{"formula": "CoH₅KRb", "sg": "Imma, No. 74", "xc": "r²SCAN", "net magnetic moment μ [Bohr magnetons per atom]": 0.00}
{"formula": "AgAsCl₆K₂", "sg": "Fm-3m, No. 225", "xc": "r2SCAN+rVV10", "net magnetic moment μ [Bohr magnetons per atom]": 0.00}
{"formula": "As₂Cu₂Th", "sg": "P-3m1, No. 164", "xc": "HSE06", "net magnetic moment μ [Bohr magnetons per atom]": 0.00}
{"formula": "Nb₃Se₂", "sg": "I4/mmm, No. 139", "xc": "optB86b-vdW", "net magnetic moment μ [Bohr magnetons per atom]": 0.00}